DFT-r2SCAN gives WMo2Fe (space group Cmm2) a mean Bader basin volume V_Bader of W of 16.2 Å³, a mean Bader basin volume V_Bader of Mo of 15.3 Å³ and a mean Bader basin volume V_Bader of Fe of 12.5 Å³.

DFT-r2SCAN gives Cr3B4 (space group Immm) a mean Bader basin volume V_Bader of Cr of 8.7 Å³ and a mean Bader basin volume V_Bader of B of 7.9 Å³.

DFT-r2SCAN predicts that La8RuRh2Ir (space group P2/m) has a mean Bader basin volume V_Bader of La of 31.0 Å³, a mean Bader basin volume V_Bader of Ru of 35.8 Å³, a mean Bader basin volume V_Bader of Rh of 36.2 Å³ and a mean Bader basin volume V_Bader of Ir of 38.5 Å³.

DFT-r2SCAN gives Au3Al2 (space group Pnma) a mean Bader basin volume V_Bader of Au of 24.4 Å³ and a mean Bader basin volume V_Bader of Al of 7.0 Å³.

DFT-r2SCAN predicts that ThZn4 (space group I4/mmm) has a mean Bader basin volume V_Bader of Th of 24.1 Å³ and a mean Bader basin volume V_Bader of Zn of 17.1 Å³.

DFT-r2SCAN predicts that RaSr2O3 (space group P-3m1) has a mean Bader basin volume V_Bader of Ra of 26.6 Å³, a mean Bader basin volume V_Bader of Sr of 17.6 Å³ and a mean Bader basin volume V_Bader of O of 17.7 Å³.

DFT-r2SCAN predicts that Ca2RhAu3Ga4 (space group P-4m2) has a mean Bader basin volume V_Bader of Ca of 13.9 Å³, a mean Bader basin volume V_Bader of Rh of 21.2 Å³, a mean Bader basin volume V_Bader of Au of 26.5 Å³ and a mean Bader basin volume V_Bader of Ga of 16.2 Å³.

DFT-r2SCAN gives Y2Mg3Pt4 (space group P21/c) a mean Bader basin volume V_Bader of Y of 14.9 Å³, a mean Bader basin volume V_Bader of Mg of 5.9 Å³ and a mean Bader basin volume V_Bader of Pt of 32.0 Å³.

DFT-r2SCAN gives Cr2CoNi3 (space group P2/c) a mean Bader basin volume V_Bader of Cr of 10.3 Å³, a mean Bader basin volume V_Bader of Co of 11.7 Å³ and a mean Bader basin volume V_Bader of Ni of 11.9 Å³.

DFT-r2SCAN gives Cs2ReH9 (space group P-62m) a mean Bader basin volume V_Bader of Cs of 40.4 Å³, a mean Bader basin volume V_Bader of Re of 13.5 Å³ and a mean Bader basin volume V_Bader of H of 10.0 Å³.

r2SCAN+rVV10 predicts that PtTe (space group P42/mmc) has a mean Bader basin volume V_Bader of Pt of 26.5 Å³ and a mean Bader basin volume V_Bader of Te of 25.8 Å³.

r2SCAN+rVV10 gives LaCu2Sb2O4Se2 (space group I4/mmm) a mean Bader basin volume V_Bader of La of 17.2 Å³, a mean Bader basin volume V_Bader of Cu of 12.7 Å³, a mean Bader basin volume V_Bader of Sb of 18.4 Å³, a mean Bader basin volume V_Bader of O of 13.1 Å³ and a mean Bader basin volume V_Bader of Se of 25.3 Å³.

DFT-r2SCAN predicts that LaNi2GeP (space group P4/nmm) has a mean Bader basin volume V_Bader of La of 19.5 Å³, a mean Bader basin volume V_Bader of Ni of 13.0 Å³, a mean Bader basin volume V_Bader of Ge of 16.8 Å³ and a mean Bader basin volume V_Bader of P of 17.8 Å³.

r2SCAN+rVV10 predicts that BaPtAuBiSb (space group P21/m) has a mean Bader basin volume V_Bader of Ba of 26.4 Å³, a mean Bader basin volume V_Bader of Pt of 26.9 Å³, a mean Bader basin volume V_Bader of Au of 25.5 Å³, a mean Bader basin volume V_Bader of Bi of 25.7 Å³ and a mean Bader basin volume V_Bader of Sb of 25.4 Å³.

r2SCAN+U predicts that MgV2O2F6 (space group P1) has a mean Bader basin volume V_Bader of Mg of 4.6 Å³, a mean Bader basin volume V_Bader of V of 7.8 Å³, a mean Bader basin volume V_Bader of O of 16.6 Å³ and a mean Bader basin volume V_Bader of F of 16.4 Å³.

DFT-r2SCAN gives Pd3CuAg2 (space group P-3m1) a mean Bader basin volume V_Bader of Pd of 16.0 Å³, a mean Bader basin volume V_Bader of Cu of 11.8 Å³ and a mean Bader basin volume V_Bader of Ag of 15.4 Å³.

DFT-r2SCAN gives AgAlSnS4 (space group Imma) a mean Bader basin volume V_Bader of Ag of 21.7 Å³, a mean Bader basin volume V_Bader of Al of 4.9 Å³, a mean Bader basin volume V_Bader of Sn of 14.9 Å³ and a mean Bader basin volume V_Bader of S of 25.7 Å³.

r2SCAN+rVV10 predicts that C9H10F6O5 (space group P21) has a mean Bader basin volume V_Bader of C of 5.8 Å³, a mean Bader basin volume V_Bader of H of 5.5 Å³, a mean Bader basin volume V_Bader of O of 15.1 Å³ and a mean Bader basin volume V_Bader of F of 14.9 Å³.

DFT-r2SCAN predicts that Ti3Pt4Al (space group Pmma) has a mean Bader basin volume V_Bader of Ti of 9.6 Å³, a mean Bader basin volume V_Bader of Pt of 21.6 Å³ and a mean Bader basin volume V_Bader of Al of 6.5 Å³.

DFT-r2SCAN predicts that Bi2CdRhO6 (space group R3) has a mean Bader basin volume V_Bader of Bi of 18.1 Å³, a mean Bader basin volume V_Bader of Cd of 14.2 Å³, a mean Bader basin volume V_Bader of Rh of 11.5 Å³ and a mean Bader basin volume V_Bader of O of 12.5 Å³.

DFT-r2SCAN predicts that Au4InSi (space group P-1) has a mean Bader basin volume V_Bader of Au of 21.8 Å³, a mean Bader basin volume V_Bader of In of 18.1 Å³ and a mean Bader basin volume V_Bader of Si of 12.3 Å³.

r2SCAN+U gives RbZn2NpCl8 (space group R-3) a mean Bader basin volume V_Bader of Rb of 31.3 Å³, a mean Bader basin volume V_Bader of Zn of 12.7 Å³, a mean Bader basin volume V_Bader of Np of 21.3 Å³ and a mean Bader basin volume V_Bader of Cl of 32.8 Å³.

r2SCAN+rVV10 gives Cs2AuCl (space group Cmcm) a mean Bader basin volume V_Bader of Cs of 39.5 Å³, a mean Bader basin volume V_Bader of Au of 39.1 Å³ and a mean Bader basin volume V_Bader of Cl of 39.4 Å³.

DFT-r2SCAN gives bismuth(III) arsenate (BiAsO4) (space group I41/a) a mean Bader basin volume V_Bader of Bi of 16.3 Å³, a mean Bader basin volume V_Bader of As of 7.1 Å³ and a mean Bader basin volume V_Bader of O of 13.2 Å³.

DFT-r2SCAN gives La2O2(O2) (space group Amm2) a mean Bader basin volume V_Bader of La of 18.7 Å³ and a mean Bader basin volume V_Bader of O of 13.9 Å³.

DFT-r2SCAN predicts that CuBS2 (space group I-42d) has a mean Bader basin volume V_Bader of Cu of 12.5 Å³, a mean Bader basin volume V_Bader of B of 3.9 Å³ and a mean Bader basin volume V_Bader of S of 19.9 Å³.

DFT-r2SCAN predicts that LaPdPtZn2 (space group Imm2) has a mean Bader basin volume V_Bader of La of 21.2 Å³, a mean Bader basin volume V_Bader of Pd of 20.6 Å³, a mean Bader basin volume V_Bader of Pt of 23.5 Å³ and a mean Bader basin volume V_Bader of Zn of 15.4 Å³.

DFT-r2SCAN gives NaLi3MnN3 (space group R-3) a mean Bader basin volume V_Bader of Na of 8.9 Å³, a mean Bader basin volume V_Bader of Li of 3.1 Å³, a mean Bader basin volume V_Bader of Mn of 10.2 Å³ and a mean Bader basin volume V_Bader of N of 19.4 Å³.

DFT-r2SCAN gives Ca3GaSn12 (space group P4/mmm) a mean Bader basin volume V_Bader of Ca of 14.4 Å³, a mean Bader basin volume V_Bader of Ga of 21.2 Å³ and a mean Bader basin volume V_Bader of Sn of 29.8 Å³.

DFT-r2SCAN predicts that EuGa4 (space group I4/mmm) has a mean Bader basin volume V_Bader of Eu of 20.8 Å³ and a mean Bader basin volume V_Bader of Ga of 20.0 Å³.

DFT-r2SCAN gives barium neodymium niobate (Ba2NdNbO6) (space group Fm-3m) a mean Bader basin volume V_Bader of Ba of 24.2 Å³, a mean Bader basin volume V_Bader of Nd of 15.6 Å³, a mean Bader basin volume V_Bader of Nb of 8.7 Å³ and a mean Bader basin volume V_Bader of O of 14.7 Å³.

r2SCAN+rVV10 predicts that CrO3 (space group Pmc21) has a mean Bader basin volume V_Bader of Cr of 7.0 Å³ and a mean Bader basin volume V_Bader of O of 15.6 Å³.